{"formula": "amorphous HfO2 with 6.7 OH per nm²", "case": "reaction C7H8N* + H* → toluidine at a full inhibitor layer of p-toluidine (bound by toluidine + OH* → C7H8N* + H2O; 4.2 per nm²), 1.19 nm² cell", "xc": "transition-state theory on r2SCAN+rVV10", "remark": "this method missed its lab check on layers' densities and losses; one patch of a glass that a learned potential made", "lg(r_net / s⁻¹) per site, competing pathways excluded, T = 150 °C": 1.5, "lg(r_net / s⁻¹) per site, competing pathways excluded, T = 250 °C": 4.9, "lg(r_net / s⁻¹) per site, competing pathways excluded, T = 350 °C": 7.1, "lg(r_net / s⁻¹) per site, competing pathways excluded, T = 450 °C": 8.6}
{"formula": "bare W(110) surface", "case": "reaction SiH(NMe2)3 → Si(NMe2)3* + H* (SiH(NMe2)3 = tris(dimethylamino)silane) at a full inhibitor layer of aniline (bound by aniline → C6H6N* + ½ H2; 2.7 per nm²), cell footprint 1.48 nm², gas pressure set to 10 Pa", "xc": "transition-state theory on rev-vdW-DF2//r2SCAN+rVV10", "remark": "not checked against measurements; with estimated vibrations", "lg(r_net / s⁻¹) per site, competing pathways excluded, T = 150 °C": -15.8, "lg(r_net / s⁻¹) per site, competing pathways excluded, T = 250 °C": -13.6, "lg(r_net / s⁻¹) per site, competing pathways excluded, T = 350 °C": -12.0}
{"formula": "TiN(100) (clean surface)", "case": "reaction TiI4 → TiI3* + I* at a full inhibitor layer of aniline (bound by aniline → C6H6N* + ½ H2; 4.5 per nm²), less one molecule per cell,, cell footprint 1.78 nm², gas pressure set to 10 Pa", "xc": "transition-state theory on rev-vdW-DF2//r2SCAN+rVV10", "remark": "not checked against measurements; from a constrained structure, not a true saddle; its electronic state is in doubt; the product can fall back, so it assumes a further step that takes 1 s; the top may be a constrained point on the way into the layer; with estimated vibrations", "lg(r_net / s⁻¹) per site, competing pathways excluded, T = 250 °C": -7.3, "lg(r_net / s⁻¹) per site, competing pathways excluded, T = 400 °C": -8.7, "lg(r_net / s⁻¹) per site, competing pathways excluded, T = 550 °C": -9.6}
{"formula": "bare Mo(110) surface", "case": "reaction Mo(cht)(CO)3 → Mo(cht)(CO)2* + CO* (Mo(cht)(CO)3 = tricarbonyl(cycloheptatriene)molybdenum) at a full inhibitor layer of aniline (bound by aniline → C6H6N* + ½ H2; 2.6 per nm²), cell footprint 1.54 nm², gas pressure set to 10 Pa", "xc": "transition-state theory on optB88-vdW//r2SCAN+rVV10", "remark": "not checked against measurements; from a constrained structure, not a true saddle; its electronic state is in doubt; the top is only an upper limit; the top may be a constrained point on the way into the layer; with estimated vibrations", "lg(r_net / s⁻¹) per site, competing pathways excluded, T = 150 °C": -27.2, "lg(r_net / s⁻¹) per site, competing pathways excluded, T = 250 °C": -22.9, "lg(r_net / s⁻¹) per site, competing pathways excluded, T = 350 °C": -19.9}
{"formula": "amorphous SiO₂ surface bearing 4.1 OH groups per nm²", "case": "reaction [C4H10O3P]* + Mo(PhEt)2 → [C4H10O3P]Mo(PhEt)* + PhEt (Mo(PhEt)2 = bis(ethylbenzene)molybdenum) at a full inhibitor layer of butylphosphonic acid (bound by BuPO3H2 + OH* → PC4H10O3* + H2O; 3.4 per nm²), cell footprint 1.45 nm², gas pressure set to 10 Pa", "xc": "transition-state theory on optB88-vdW//r2SCAN+rVV10", "remark": "not checked against measurements; from a constrained structure, not a true saddle; one patch of a glass that a learned potential made; the constraint may raise the top; the products lie above the transition state; the separated products may be too high; the slab has a lower form; with estimated vibrations", "lg(r_net / s⁻¹) per site, competing pathways excluded, T = 250 °C": -17.6}
{"formula": "β-Si3N4(0001) with 6.0 OH and 6.0 NH per nm², carrying the product of O-H* + Ru(EtCp)(dmpd) → O-Ru(EtCp)* + Hdmpd", "case": "reaction Ru(EtCp)* + H2 → RuH* + EtCpH, cell footprint 1.50 nm², gas pressure set to 10 Pa", "xc": "transition-state theory on rev-vdW-DF2//r2SCAN+rVV10", "remark": "not checked against measurements; a lower path may exist; a structure isn't fully relaxed; includes a rearrangement of the surface; the product can fall back, so it assumes a further step that takes 1 s; the reference surface relaxed to a lower form; the slab has a lower form; with estimated vibrations", "lg(r_net / s⁻¹) per site, competing pathways excluded, T = 150 °C": -14.2, "lg(r_net / s⁻¹) per site, competing pathways excluded, T = 250 °C": -13.7, "lg(r_net / s⁻¹) per site, competing pathways excluded, T = 350 °C": -13.4, "lg(r_net / s⁻¹) per site, competing pathways excluded, T = 450 °C": -13.2}
{"formula": "bare Ru(0001) surface", "case": "reaction [C4H9S]* + AlH3(NMe3) → H* + [C4H9S]AlH2(NMe3) (AlH3(NMe3) = trihydrido(trimethylamine)aluminium) at a full inhibitor layer of butanethiol (bound by BuSH → C4H9S* + ½ H2; 5.7 per nm²), cell footprint 1.57 nm², gas pressure set to 10 Pa", "xc": "transition-state theory on optB88-vdW//r2SCAN+rVV10", "remark": "not checked against measurements; from a constrained structure, not a true saddle; other bonds change too; the top may be a constrained point on the way into the layer; with estimated vibrations", "lg(r_net / s⁻¹) per site, competing pathways excluded, T = 150 °C": -25.4, "lg(r_net / s⁻¹) per site, competing pathways excluded, T = 250 °C": -20.6, "lg(r_net / s⁻¹) per site, competing pathways excluded, T = 350 °C": -17.3}
{"formula": "bare Cu(111) surface", "case": "reaction C4H11O3Si* + H2 → Si(nBu)(OH)3 + H* at a full inhibitor layer of butyltrihydroxysilane (bound by Si(nBu)(OH)3 → SiC4H11O3* + ½ H2; 5.4 per nm²), cell footprint 1.48 nm², gas pressure set to 10 Pa", "xc": "transition-state theory on rev-vdW-DF2//r2SCAN+rVV10", "remark": "r2SCAN+rVV10 missed its lab check on layers' densities and losses; may be too slow, as its settled product isn't used; other bonds change too; the reference surface relaxed to a lower form; the saddle may be that of another motion; the top comes before the co-reactant splits", "lg(r_net / s⁻¹) per site, competing pathways excluded, T = 150 °C": -13.3, "lg(r_net / s⁻¹) per site, competing pathways excluded, T = 250 °C": -10.2, "lg(r_net / s⁻¹) per site, competing pathways excluded, T = 350 °C": -8.1, "lg(r_net / s⁻¹) per site, competing pathways excluded, T = 450 °C": -6.6}